RbGaC2O6 [R-3] | r2SCAN meta-GGA | effective mass of electrons: 1.06 m_0
ordered Sc₀.₂In₀.₈N [I4̄m2] | HSE06 hybrid DFT | effective mass of electrons: 0.15 m_0
ordered Mg₀.₈Zn₀.₂S₀.₈Te₀.₂ [Imm2] | r2SCAN meta-GGA | effective mass of electrons: 0.28 m_0
YAgSe₂ (yttrium silver selenide) [P4̄2₁m] | WC | effective mass of electrons: 0.29 m_0
TlGaO₂Cl₂ [C2/c] | HSE06+D3(BJ) | effective mass of electrons: 0.30 m_0
Mg2Cd3S4Se [Imm2] | WC | effective mass of electrons: 0.17 m_0
SbGaO₂S [P4mm] | DFT-LDA | effective mass of electrons: 0.30 m_0
Cd₂HgSSe₂ [P3m1] | r2SCAN meta-GGA | effective mass of electrons: 0.05 m_0
MgSiPAs [Cc] | r2SCAN meta-GGA | effective mass of electrons: 0.35 m_0
AlPS4 [I-4] | r2SCAN+rVV10 | effective mass of electrons: 0.77 m_0
Rb₅LiSOTe [P4mm] | DFT (PBEsol) | effective mass of electrons: 0.35 m_0
ordered BeZn₀.₅Cd₀.₅S₂ [Pc] | TASK | effective mass of electrons: 0.41 m_0
Pb₃Sn₂SeTe₄ [I4mm] | r2SCAN+rVV10 (remark: doubtful: the gap is so narrow that the bands may be inverted) | effective mass of electrons: 0.23 m_0
ordered Mg₀.₅Cd₀.₅SnP₂ [I4̄] | r2SCAN meta-GGA | effective mass of electrons: 0.12 m_0
MgYInSiO₆ [R3] | DFT-LDA | effective mass of electrons: 0.39 m_0
CsKBi2O4 [C2] | r2SCAN+D3(BJ) | effective mass of electrons: 0.80 m_0
CuCd₂As₂O₈ [P1̄] | r2SCAN+rVV10 (remark: doubtful) | effective mass of electrons: 4.64 m_0
BaSr₂O₃ (barium strontium oxide) [P3̄m1] | TASK | effective mass of electrons: 0.56 m_0
CsRbNaAlH6 [F-43m] | LAK | effective mass of electrons: 0.40 m_0
Ag₂BiGaO₄ (silver bismuth gallium oxide) [P3̄m1] | r2SCAN meta-GGA | effective mass of electrons: 0.39 m_0
Sr₂CrNbO₆ (strontium chromium niobium oxide) [C2/m] | r2SCAN meta-GGA (remark: not the ground state) | effective mass of electrons: 0.63 m_0
AlIn3O6 [R3] | DFT (PBEsol) | effective mass of electrons: 0.21 m_0
NaSc₂BiO₆ (sodium scandium bismuth oxide) [R3] | DFT (PBEsol) | effective mass of electrons: 0.66 m_0
MgCd₅Se₄Te₂ [P31m] | DFT (PBEsol) | effective mass of electrons: 0.08 m_0
Sr₄Sb₃AsH₄ [Cm] | r2SCAN meta-GGA | effective mass of electrons: 0.41 m_0
ordered Hf₀.₇₅Ti₀.₂₅S₂ [C2/m] | r2SCAN meta-GGA | effective mass of electrons: 0.29 m_0
ordered BaAl₁.₅Ga₀.₅Se₄ [Pm] | r2SCAN meta-GGA | effective mass of electrons: 0.55 m_0
CsZnInCl₆ (cesium zinc indium chloride) [P312] | r2SCAN meta-GGA | effective mass of electrons: 0.79 m_0
ordered Sn₀.₅Ge₀.₅Se₀.₇₅Te₀.₂₅ [Pm] | DFT-LDA | effective mass of electrons: 0.35 m_0
CdZn3Se3Te [Cm] | TASK | effective mass of electrons: 0.16 m_0
MgZn₂Se₃ (magnesium zinc selenide) [P3m1] | rSCAN | effective mass of electrons: 0.15 m_0
yttrium orthotantalate [I4₁/amd] | DFT (PBEsol) | effective mass of electrons: 0.60 m_0